Computed values

normal spinel MgAl2O4, sodium-for-aluminum substitution (Na_Al)
functional: DD-RSH-CAM
remark: a charge may not be stable
free-to-bound emission linewidth at room temperature (electron capture in charge state -1): 0.85 eV

3C-SiC, tungsten-for-carbon substitution (W_C)
functional: DD-RSH-CAM
300 K emission peak width (FWHM) for capture of a VBM hole by the +1 charge state: 0.39 eV

GeAsSe (Pnna), phosphorus-for-selenium substitution (P_Se)
functional: DD-RSH-CAM
remark: this method missed its lab check on levels
free-to-bound emission linewidth at room temperature (electron capture in charge state 0): 0.25 eV

ordered Ga0.125Al0.875N (Cm), magnesium-for-aluminum substitution (Mg_Al), an ordered alloy, on the 2a site with 4 N neighbours at a mean 1.90 Å
functional: HSE06
remark: not checked against measurements
free-to-bound emission linewidth at room temperature (electron capture in charge state 0): 0.56 eV

wurtzite CdSe (P63mc), Sb on Cd's site
functional: DD-RSH-CAM
free-to-bound emission linewidth at room temperature (electron capture in charge state +2): 0.34 eV

rutile SnO2 (P42/mnm), Re on Sn's site
functional: HSE06
300 K emission peak width (FWHM) for capture of a VBM hole by the +1 charge state: 0.63 eV

beta-Si3N4 (P63/m), phosphorus interstitial (P_i)
functional: DD-RSH-CAM
remark: a lower state may be missing; this method missed its lab check on levels
300 K emission peak width (FWHM) for capture of a VBM hole by the -1 charge state: 0.62 eV

B-Nb2O5 (C2/c), germanium-for-niobium substitution (Ge_Nb)
functional: DD-RSH-CAM
remark: this method missed its lab check on levels
free-to-bound emission linewidth at room temperature (electron capture in charge state 0): 0.81 eV

HfSiO4 (I41/amd), Nb on Hf's site
functional: DD-RSH-CAM
remark: this method missed its lab check on levels
300 K emission peak width (FWHM) for capture of a VBM hole by the 0 charge state: 0.74 eV

YAl3N4 (Cm), copper-for-aluminum substitution (Cu_Al), an ordered alloy, on the 2a site with 4 N neighbours at a mean 1.96 Å
functional: HSE06
remark: this method missed its lab check on levels
300 K emission peak width (FWHM) for capture of a VBM hole by the -2 charge state: 0.56 eV

Si2ON2 (Cmc21), interstitial Cl
functional: DD-RSH-CAM
remark: a lower state may be missing; a charge may not be stable; this method missed its lab check on levels
free-to-bound emission linewidth at room temperature (electron capture in charge state 0): 0.86 eV

tausonite (SrTiO3), nickel interstitial (Ni_i)
functional: HSE06
remark: a lower state may be missing; this method missed its lab check on levels
300 K emission peak width (FWHM) for capture of a VBM hole by the +1 charge state: 0.79 eV